r2SCAN+U, scaled to measurement run on Hf(SeO3)2 (P21/c, No. 14), ion: Mn4+ finished: Mn⁴⁺ ²E line position calculated with r²SCAN+U = 1.90 eV